Compound  Symmetry  System  Method  Remark  Change in work function (Φ − Φ_clean) [eV]
Cu  Fm-3m  solute Mo on the (111) surface, unreconstructed, with the A step (close-packed, with a square microfacet), on the vicinal (557) surface with terraces 12.4 Å wide, one Mo per 7.6 Å of step, with Mo in place of a top-layer Cu atom at the step's foot  GGA-PBEsol  converged only to about 0.04 eV  0.14
Ni  Fm-3m  solute Ag on the (111) surface, unreconstructed, with the B step (close-packed, with a triangular microfacet), on the vicinal (332) surface with terraces 11.3 Å wide, one Ag per 7.3 Å of step, with Ag in place of a top-layer Ni atom at the step's foot  GGA-PBEsol  converged only to about 0.04 eV  -0.01
ruthenium metal  P6₃/mmc  atomic oxygen adsorbed on the (0001) surface, close-packed A step with fourfold microfacet, stepped (011̄9) without reconstruction (A and B steps alternate, average terrace width 10.5 Å), O* in an hcp hollow at the step, bonded to 2 Ru_edge and 1 Ru_terrace, 8.1 Å of step per O*  GGA-PBEsol  converged only to about 0.04 eV  0.06
Mo  Im-3m  solute Co on the (110) surface, unreconstructed, with the step along [1-11], on the vicinal (5 4 -1) surface with terraces 11.5 Å wide, one Co per 8.1 Å of step, with Co attached to the step as an adatom  GGA-PBEsol  converged only to about 0.04 eV  0.03
platinum  Fm3̄m  foreign Ag atom on the (111) crystal face, Ag adsorbed against a close-packed step (type B, triangular microfacet), adatom spacing 8.3 Å along the step, unreconstructed vicinal (332) with 12.8 Å terraces  GGA-PBEsol  converged only to about 0.04 eV  -0.23
tungsten  Im3̄m  foreign Cu atom on the (110) crystal face, stepped (5 4 1̄) surface without reconstruction, 11.6 Å terraces, steps parallel to [11̄1], one first-layer W at the terrace center replaced by Cu for every 8.2 Å of step  GGA-PBEsol  converged only to about 0.04 eV  -0.01
Ag  Fm-3m  adsorbed atomic Cl on the (111) surface, unreconstructed, with the B step (close-packed, with a triangular microfacet), on the vicinal (332) surface with terraces 13.2 Å wide, one Cl per 8.6 Å of step, with Cl at the step, bonded to 2 Ag of the step's edge  GGA-PBEsol  converged only to about 0.04 eV  0.51